At the LDA (VASP, on a learned potential's structure) level, a Σ5(310) grain boundary in tungsten with boron atoms occupying interstices 1 and 2 shows an average segregation energy per defect of -3.42 eV.

According to PET-MAD (a learned potential), a Ru (10-13) grain boundary with interstitial O at sites 1 and 2 and substitutional O at the tight site has an average segregation energy per defect of -1.06 eV, a grain boundary energy of -1.66 J/m^2 and an excess free volume of 1.21 Å.

At the PET-MAD (a learned potential) level, a Σ5(310) grain boundary in Cu with O in hole 3, in a 3-fold cell shows an average segregation energy per defect of -1.02 eV, a grain boundary energy of 0.68 J/m^2 and an excess free volume of 0.413 Å.

At the PET-OMATPES (a learned potential) level, a Σ5(210) grain boundary in Co with H in hole 1 and S for its tight atom, in a 2-fold cell shows an average segregation energy per defect of -0.609 eV, a grain boundary energy of 0.805 J/m^2 and an excess free volume of 0.650 Å.